Calculated properties

Q: What does r²SCAN+U give for a (130)-oriented surface of Cu3 O6 V1 [Cmc2$_1$, orthorhombic]?
A: The VBM depth below vacuum is 7.6 eV.

Task: estimate the DFT (r2SCAN) result for a (110)-oriented surface of Hf1 Pd8 [I4/mmm, tetragonal] (remark: on (110), with the saddle 0.77 eV below the gas).
Answer: E$_a$(H$_2$S(g) dissociative adsorption, r2SCAN) 0.00 eV

Q: What does DFT (r2SCAN) give for YSiO [P4/nmm] (remark: with most of the surface rearranged)?
A: The area fraction of {001} facets in the Wulff shape is 0.0 %.

Task: estimate the r²SCAN+rVV10 result for a (001)-oriented surface of La1 Pt1 Sr1 [Pmmn, orthorhombic].
Answer: surface energy per unit area 0.3 J m⁻²

Task: estimate the RPBE result for a (0001)-oriented surface of La2 Rh1 Si1 [R3m, rhombohedral].
Answer: H adsorption energy (RPBE) -0.68 eV

Task: estimate the DFT (r2SCAN) result for Pd5 S8 [F$\bar{4}$3m, cubic].
Answer: compression modulus 78 GPa

Task: estimate the DFT (r2SCAN) result for a (001)-oriented surface of O3 Sr1 U1 [Pnma, orthorhombic].
Answer: surface energy per unit area 0.8 J m⁻²

Q: What does DFT (r2SCAN) give for Ge1 Nb1 Rh1 [Pnma, orthorhombic]?
A: The V/N is 15 Å³ per atom.

Q: What does DFT (r2SCAN) give for Ba1 Rh3 Si2 [Imma, orthorhombic]?
A: The magnetization M is 0.0 μ_B/atom.

Task: estimate the DFT (r2SCAN) result for Ga3 Sb3 Sc10 [P$\bar{6}$2m, hexagonal].
Answer: elongation of the equilibrium morphology 1, Wulff shape flatness 1.22, largest {hkl} Wulff area fraction 31 %, Wulff-averaged surface energy 1.24 J m⁻², formation energy of a 5 nm nanoparticle -0.595 eV per atom and sphericity of the Wulff shape 0.96

Q: What does DFT (r2SCAN) give for As1 La3 N2 [Pmmn, orthorhombic]?
A: The density is 6.17 g/cc, the energy above the convex hull of competing phases is 52 meV/atom and the atomisation energy per atom is 5.62 eV per atom.

Task: estimate the DFT (r2SCAN) result for Hf1 Mg4 N4 [P$\bar{1}$, triclinic].
Answer: calculated minimum vertical gap between the valence and conduction bands 2.00 eV

Task: estimate the r²SCAN+rVV10 result for a (110)-oriented surface of monoclinic rubidium tantalate.
Answer: surface energy per unit area 0.7 J m⁻²

Task: estimate the DFT (r2SCAN) result for a carbon interstitial defect ($\mathrm{C_{i}}$) in Mo3 W1 [Fm$\bar{3}$m, cubic].
Answer: change in cell volume induced by one extra carbon atom 8.7 Å^3 and M$_{tot}$(host cell + one C atom) − M$_{tot}$(host cell) 0.00 μ_B

Task: estimate the the study of a defect (r²SCAN, against HSE06's band edges) result for a copper-on-silicon substitution ($\mathrm{Cu_{Si}}$) in wurtzite silicon carbide.
Answer: ΔH$_f$ of the defect at E$_F$ = E$_{VBM}$ + E$_g$/2 in its most favorable growth limit 4.46 eV

Task: estimate the hybrid DFT (HSE06) result for Zn$_3$(AsO$_4$)$_2$·4H$_2$O [P$\bar{1}$, triclinic].
Answer: calculated energy band gap 5.2 eV